First-principles data

[r2SCAN] PbTl2NiO6 (#5), neutral O vacancy (V_O) (site 2 of 3), 30-atom cell, chemical potentials of the pure elements: defect formation energy = 1.53 eV